Computed values

r2SCAN meta-GGA run on HfCo4Al (F-43m) finished: σ_abs/V for a small spherical nanoparticle in water at λ = 400–700 nm = 13 μm²/μm³, σ_abs/V for a small spherical nanoparticle in water at λ = 700–1350 nm = 4.5 μm²/μm³
r2SCAN meta-GGA run on monoclinic Au2 Ir1 La4 Rh1 (P2/m, no. 10) finished: σ_abs/V for a small spherical nanoparticle in water at λ = 400–700 nm = 18 μm²/μm³, σ_abs/V for a small spherical nanoparticle in water at λ = 700–1350 nm = 5.2 μm²/μm³